Calculated properties

Zn<sub>2</sub>Bi (No. 191) | DFT-LDA | avg. Fermi velocity v<sub>F</sub>: 11.28 10⁵ m/s
B2 RuAl, +1.6% [001] uniaxial strain | r2SCAN+rVV10 | mean density of states in a window of roughly ±0.2 eV centred on E<sub>F</sub>: 0.757 states/eV per atom | avg. Fermi velocity v<sub>F</sub>: 5.789 10⁵ m/s | strain energy: 2.658 meV per atom | uniaxial normal stress (compression negative): 4.006 GPa
TiWSi (No. 189) | DFT (PBEsol) | ΔH<sub>f</sub>: -0.52 eV/atom
CaAg<sub>2</sub>O<sub>2</sub> (No. 141) | r2SCAN+rVV10 | theoretical band gap E<sub>g</sub>: 1.62 eV